{"compound": "interstitial H in amorphous In-Si-Zn oxide (In:Si:Zn = 3:1:2)", "system": "145-atom sample no. 2, Fermi level at the conduction band minimum, against ½H2", "method": "HISS", "remark": "a learned potential made the glass; the activation energy is too high, to judge by measurements on In-Ga-Zn oxides", "E_form,min + E_mig (long-range), charge +1 [eV]": 0.80}